{"compound": "single Pt atom on bicrystalline freestanding monolayer h-BN, 21.8° tilt boundary, 5-7 ring structure with N-N bonds", "method": "RPBE on r2SCAN+rVV10 geometries", "remark": "not checked against measurements", "permeation barrier through the sheet from the upper side, relative to the adsorption site where the atom lands [eV]": 2.34, "ΔE‡ for upward passage through the sheet, relative to the landing site on the lower face [eV]": 2.34}
{"compound": "Ca adatom on a free-standing 1H-WSe2 monolayer with a V_Se2 column vacancy (top and bottom Se of the same column missing)", "method": "rev-vdW-DF2 on r2SCAN+rVV10 geometries", "remark": "not checked against measurements", "activation energy for penetration of the sheet from the site where it lands [eV]": 4.44}
{"compound": "one zinc atom on an unsupported 1H-phase NbS2 monolayer with one sulfur vacancy on the upper side", "method": "rev-vdW-DF2", "remark": "not checked against measurements; from below, a trap on the path costs more to leave", "permeation barrier through the sheet from the upper side, relative to the adsorption site where the atom lands [eV]": 2.81, "ΔE‡ for upward passage through the sheet, relative to the landing site on the lower face [eV]": 2.19}
{"compound": "single Zn atom on freestanding 1H-WSe2 monolayer with two adjacent Se vacancies in the top Se layer", "method": "rev-vdW-DF2 on r2SCAN+rVV10 geometries", "remark": "not checked against measurements", "permeation barrier through the sheet from the upper side, relative to the adsorption site where the atom lands [eV]": 2.96, "ΔE‡ for upward passage through the sheet, relative to the landing site on the lower face [eV]": 2.62, "activation energy for penetration of the sheet from its lowest-energy site [eV]": 2.89}
{"compound": "one Bi atom on a substrate-free 1T-TiS2 single layer with an isolated S vacancy in the upper atomic plane of S", "method": "rev-vdW-DF2 on r2SCAN+rVV10 geometries", "remark": "not checked against measurements", "permeation barrier through the sheet from the upper side, relative to the adsorption site where the atom lands [eV]": 3.08, "ΔE‡ for upward passage through the sheet, relative to the landing site on the lower face [eV]": 2.18}
{"compound": "one W atom on free-standing monolayer h-BN with a single B vacancy, at 2% biaxial tension", "method": "rev-vdW-DF2 on r2SCAN+rVV10 geometries", "remark": "not checked against measurements; assumes that the spin changes freely; leaving the opening costs more", "activation energy for penetration of the sheet from the site where it lands [eV]": 0.91}
{"compound": "single Cs adatom on a free-standing pristine 1T-HfSe2 monolayer", "method": "rev-vdW-DF2 on r2SCAN+rVV10 geometries", "remark": "not checked against measurements; may not be converged", "activation energy for penetration of the sheet from the site where it lands [eV]": 6.97}
{"compound": "W adatom on a free-standing 1H-MoS2 monolayer with a single top-side S vacancy, biaxially stretched by 4%", "method": "RPBE on r2SCAN+rVV10 geometries", "remark": "not checked against measurements", "permeation barrier through the sheet from the upper side, relative to the adsorption site where the atom lands [eV]": 2.07, "ΔE‡ for upward passage through the sheet, relative to the landing site on the lower face [eV]": 2.07}
{"compound": "isolated Na atom on unsupported graphene with a 21.8° tilt GB made up of five- and seven-membered rings", "method": "r2SCAN+rVV10", "remark": "not checked against measurements", "activation energy for penetration of the sheet from the site where it lands [eV]": 9.93}
{"compound": "one Cr atom on a substrate-free 1T-ZrS2 single layer with an isolated S vacancy in the upper atomic plane of S", "method": "r2SCAN+rVV10", "remark": "not checked against measurements", "permeation barrier through the sheet from the upper side, relative to the adsorption site where the atom lands [eV]": 2.77, "ΔE‡ for upward passage through the sheet, relative to the landing site on the lower face [eV]": 2.61}
{"compound": "isolated Rh atom on free-standing monolayer 1H-MoS2 stretched biaxially by 4%, with two closest-spaced S vacancies on opposite faces", "method": "RPBE on r2SCAN+rVV10 geometries", "remark": "not checked against measurements; may not be converged; leaving the opening costs more", "activation energy for penetration of the sheet from the site where it lands [eV]": 0.77, "activation energy for penetration of the sheet from its lowest-energy site [eV]": 0.53}
{"compound": "isolated Ru atom on free-standing monolayer 1H-MoS2 stretched biaxially by 6%, with two closest-spaced S vacancies on opposite faces", "method": "RPBE on r2SCAN+rVV10 geometries", "remark": "not checked against measurements; assumes that the spin changes freely; leaving the opening costs more", "activation energy for penetration of the sheet from the site where it lands [eV]": 0.54, "activation energy for penetration of the sheet from its lowest-energy site [eV]": 0.76}
{"compound": "single Bi atom on freestanding 1H-MoS2 monolayer with two adjacent S vacancies in the top S layer", "method": "RPBE on r2SCAN+rVV10 geometries", "remark": "not checked against measurements", "permeation barrier through the sheet from the upper side, relative to the adsorption site where the atom lands [eV]": 6.58, "ΔE‡ for upward passage through the sheet, relative to the landing site on the lower face [eV]": 4.56}
{"compound": "single Co adatom on a free-standing pristine 1T-TiS2 monolayer", "method": "r2SCAN+rVV10", "remark": "not checked against measurements", "activation energy for penetration of the sheet from the site where it lands [eV]": 2.03}
{"compound": "Ga single atom on pristine 1H-phase WS2 monolayer, free-standing", "method": "r2SCAN+rVV10", "remark": "not checked against measurements", "activation energy for penetration of the sheet from the site where it lands [eV]": 5.61}
{"compound": "one antimony atom on an unsupported 1H-phase MoS2 monolayer with one sulfur vacancy on the upper side", "method": "RPBE on r2SCAN+rVV10 geometries", "remark": "not checked against measurements", "permeation barrier through the sheet from the upper side, relative to the adsorption site where the atom lands [eV]": 7.53, "ΔE‡ for upward passage through the sheet, relative to the landing site on the lower face [eV]": 5.14}